Calculated properties

BaZrAl4Si3Ge (Pm) was studied in RPBE (remark: doubtful: it includes the strain energy of another functional's geometry), where its mixing energy relative to BaZrAl4Ge4 and BaZrAl4Si4 in the P2/m structure equals 2.619 meV atom⁻¹.